Computed values

- zinc-blende BP, (111) biaxial strain, ε = -3%: GGA-PBEsol calculated energy band gap 0.80 eV; vs experiment: unstrained BP (F-43m): band gap = 2.0 eV (298 K)